First-principles data

tetragonal SrTiO3 (space group I4/mcm), Re on Ti's site, charge +1, spin 1, about C1 symmetry by r2SCAN on HSE06 geometries (remark: some of the distortion may be the host's own) => integrated spin density summed over all O sites 0.51 electrons, integrated spin density summed over all Re sites 1.19 electrons, integrated spin density summed over all Sr sites 0.02 electrons, integrated spin density summed over all Ti sites 0.27 electrons
monoclinic zirconium oxide, Si–O complex (Si_{Zr}–Oᵢ), charge state -1, total spin 1/2, approximate point group C1 by DD-PBE0 on HSE06 geometries (remark: this charge is never the stable one) => integrated spin density summed over all O sites 1.01 electrons, integrated spin density summed over all Si sites 0.01 electrons, integrated spin density summed over all Zr sites -0.02 electrons
zircon-type ZrSiO₄, P–vacancy complex (P_{Si}–V_{O}), 0 charge state, S = 1/2, symmetry close to Cs by PBEsol on HSE06 geometries => integrated spin density summed over all O sites 0.23 electrons, integrated spin density summed over all P sites 0.10 electrons, integrated spin density summed over all Si sites 0.02 electrons, integrated spin density summed over all Zr sites 0.65 electrons
rutile SnO2 (space group P42/mnm), Zn on Sn's site next to Zn on Sn's site, charge -3, spin 1/2, about Cs symmetry by PBEsol on HSE06 geometries (remark: a mean over unlike nuclei or directions; another electronic state than HSE06's) => integrated spin density summed over all O sites 0.93 electrons, integrated spin density summed over all Sn sites -0.01 electrons, integrated spin density summed over all Zn sites 0.08 electrons
wurtzite ZnO (space group P63mc), Rh on Zn's site, charge +1, spin 1, about C3v symmetry by DD-PBE0 on HSE06 geometries => integrated spin density summed over all O sites 0.52 electrons, integrated spin density summed over all Rh sites 1.44 electrons, integrated spin density summed over all Zn sites 0.04 electrons